| Formula | Symmetry | Functional | Birefringence | Refractive index |
|---|---|---|---|---|
| MgZnS2 | Pna21, orthorhombic | B3LYP, of the electrons alone, at long wavelengths | 0.020 | 2.081 |